At the PBE (216 sites) level, NV⁻ in 3C-SiC (cap: Sn+Sn, side: C) at strain ε = (+2, −1.3, −2)% shows an axial ZFS parameter of 654.4 MHz, a non-axial zero-field splitting parameter E of 275 MHz and a contact hyperfine parameter a for ¹³C on site C1 of 48.6 MHz.
At the r²SCAN+rVV10 level, CuYCaBr6 (space group C2) (remark: without LO-TO splitting) shows a highest Γ-point phonon frequency of 238 cm⁻¹.
At the r²SCAN level, NiMgLa (space group P-62m) shows a computed energy band gap of 0.00 eV.
According to DD-RSH-CAM, with the vacuum from r²SCAN+rVV10, the (0001) surface of KAc3P2Te2 (space group R-3m) has an E_vac − E_VBM (DD-RSH-CAM) of 2.72 eV and an electron affinity χ calculated with DD-RSH-CAM of 1.48 eV.
According to PET-MAD, on a structure that it relaxed and DFT didn't, the (201) face of InPd2Y2 (space group P4/mbm) has a N adsorption energy from a machine-learned potential (structure relaxed with the same potential) of -0.72 eV.
According to r²SCAN+rVV10, AgGeIO6 (space group P312) has an E_f of -0.79 eV atom⁻¹.
At the r²SCAN level, RhThGeSi2 (space group I4mm) shows a density of 8.46 g cm⁻³, a decomposition energy (negative if stable) of 53 meV/atom, a crystal binding energy relative to isolated atoms of 5.68 eV atom⁻¹ and a total DOS at the Fermi energy of 0.31 per eV per atom.
Experiment gives LiCl (Fm-3m) a band gap of 9.5 eV (approximate, exciton absorption not clearly separated, optical absorption). According to r²SCAN, LiCl (space group P63mc) has a computed energy band gap of 6.67 eV.
At the r²SCAN level, IrCsGe (space group I4/mmm) shows a magnetic moment per atom of 0.00 Bohr magnetons per atom.
At the HSE (33% exact exchange) defect energies in mass action level, SnSe (dopant: Na, doping density: 10^19.35/cm³, growth: 460 °C at anion share 1) shows a log10 of the free hole concentration p in cm⁻³ of 19.37, a compensating charge density (log10 of the value in cm⁻³) of 15.01 and a supersaturation (μ − μ_sat) of -0.0381 eV.
At the r²SCAN+rVV10 level, rhombohedral perovskite CsGeI3 shows a magnetic moment per atom of 0.00 Bohr magnetons per atom.
According to r²SCAN+rVV10, NbLiOCl4 (space group C2) has a computed energy band gap of 2.88 eV.
According to PBE, LuLa3 (space group Pm-3m) has an E_f of 0.01 eV atom⁻¹.
According to r²SCAN+rVV10, Zn2Au2Cs (space group I4/mmm) has a magnetic moment per atom of 0.00 Bohr magnetons per atom.
At the r²SCAN+rVV10 level, the (110) face of RaSeS (space group P4/mmm) shows a surface energy σ of 0.40 J/m².
At the HSE06 level, ZrAg2Br6 (space group R-3) shows a computed E_g^dir of 3.03 eV.